{"compound": "Fe4Pd", "space_group": "I4/mmm, tetragonal", "method": "PET-OMat-S (machine-learned potential)", "shear modulus (Hill average) [GPa]": 47.34, "Young's modulus (Hill average) [GPa]": 129.9, "elastic constant C11 [GPa]": 212.5, "elastic constant C12 [GPa]": 129.5, "elastic constant C13 [GPa]": 162.2, "elastic constant C33 [GPa]": 192.1}
{"compound": "AgCu2Ga", "space_group": "F-43m, cubic", "method": "DFT-PBEsol", "lattice constant a [Å]": 6.010, "density [g/cm³]": 9.322, "mean distance to the nearest neighbour [Å]": 2.602}
{"compound": "NbWTi2O8", "space_group": "Immm", "system": "+4.5% uniaxial strain along [100]", "method": "vdW-DF-cx", "calculated band gap [eV]": 0.00}
{"compound": "LuTi2S4I", "space_group": "P4/mmm, tetragonal", "method": "DFT (r2SCAN)", "calculated band gap [eV]": 0.00}
{"compound": "TaWMoN3", "space_group": "R3, rhombohedral", "system": "+1.5% biaxial (0001) strain at constant perpendicular cell length", "method": "optB88-vdW", "calculated band gap [eV]": 0.00}
{"compound": "Ti8Si7Ge", "space_group": "P2/m, monoclinic", "system": "uniaxially strained by -1.2% along [100]", "method": "PET-OMAD-S (machine-learned potential)", "volume [Å³ per atom]": 14.2}
{"compound": "CrTiCN", "space_group": "R3m, rhombohedral", "method": "DFT (r2SCAN)", "density of states within about 0.2 eV of the Fermi level [states/eV per atom]": 0.397, "mean Fermi velocity [10⁵ m/s]": 3.811, "spin polarisation near the Fermi level [%]": 46.88, "largest spin moment on one atom [μB]": 2.444}
{"compound": "ZrMoMnOs", "space_group": "I-4m2, tetragonal", "method": "PW91", "net magnetic moment [μB per atom]": 0.00}
{"compound": "MoSe2", "system": "atomically thin sheet", "method": "LAK", "ionization potential [eV]": 5.56}
{"compound": "Ir2NbVO8", "space_group": "Pmmm", "method": "DFT (r2SCAN)", "net magnetic moment [μB per atom]": 0.05}
{"compound": "HfWAlC", "space_group": "P-6m2, hexagonal", "system": "under 2 GPa pressure", "method": "DFT-PBEsol", "density of states within about 0.2 eV of the Fermi level [states/eV per atom]": 0.532}
{"compound": "ZnSO4", "space_group": "Pnma, orthorhombic", "system": "+1.6% strain along the [010] axis, no transverse cell relaxation", "method": "HSE06@PBE", "calculated band gap [eV]": 6.08}